Simulation summary

crystal & symmetry & method & onset of direct absorption at 1 per μm [eV] & calculated onset above band gap [eV] & onset of direct absorption at 10 per μm [eV] & direct absorption at 589 nm [per μm] & efficiency of an ideal solar cell 0.5 μm thick by direct absorption [%] \\
\hline
C15H18Cl2O & C2 & r2SCAN+rVV10 shifted to the HSE06 gap & 5.23 & 0.04 & 5.40 & 0.00 & 0.0 \\